Simulation summary

crystal & space group & system & theory & calculated band gap [eV] \\
\hline
Fe2 Mn1 Ni2 & P4/mmm, no. 123 & (110) surface plane, 3.5 Å film & hybrid DFT (HSE06) & 0.0 \\
Pb3 S2 Se4 Sn3 & P-3m1, no. 164 & - & HISS & 0.3 \\
SrPd4Si4 & I4/m & (100) surface, 8.3 Å film & HISS & 0.0 \\
Au1 Ca2 Pt1 & P4/mmm, no. 123 & (110) surface plane, 9.9 Å film & DFT (r2SCAN) & 0.0 \\